First-principles data

With optB88-vdW//rev-vdW-DF2, we obtain for splitting of surface-bound Zn(C₂H₅)(acac) into Zn(C₂H₅)* and acac* at Pt(111) (acac: acetylacetonate) (remark: the same calculation in rev-vdW-DF2 missed its lab check; a bond is so stretched that an adsorbate may be little more than its pieces; a pose with a barely broken bond is lower) an activation energy from the adsorbed reactant of 0.55 eV.

Calculations on a Sn atom (in C6H18N3Sn; bonded to 3 N, and to Ge of the surface) of the adsorbed product of the step Sn(NMe2)4 → Sn(NMe2)3* + NMe2* on unpassivated germanium (100) in the p(2×2) tilted-dimer structure (surface coverage 0.78 nm⁻²) with r2SCAN ΔSCF on r2SCAN+rVV10 geometries (remark: not checked against measurements; the product may have lower forms; less sure, as electrons probably drifted into a level that the hole pulls down) yield a Sn 3d5/2 CLS relative to Sn with 4 N neighbors in gaseous Sn(N(CH3)2)4 of 0.06 eV and a final-state (screening) part of the Sn 3d5/2 shift (relative to Sn bonded to 4 N in gaseous Sn(NMe2)4) of -2.20 eV.

With DFT-r2SCAN, we obtain for a Ga atom occupying a Si lattice site (Ga_{Si}) in β-Si₃N₄ (neutral charge state with 1 unpaired electron) a distance between Ga and its 3 nearest N neighbours of 1.86 Å and a distance between Ga and its 4th closest N neighbour of 1.93 Å.

Calculations on a P atom occupying a Si lattice site adjacent to a C-on-Si antisite defect (P_{Si}–C_{Si}) in 3C-SiC (3C polytype, charge +1, Cs symmetry, local vibrational mode: the highest of 6, mostly of atoms other than the defect's C and P, in a phonon gap) with RPBE at r2SCAN's lattice (remark: its lab check passed, but had no case like this) yield a harmonic frequency of 716 cm⁻¹.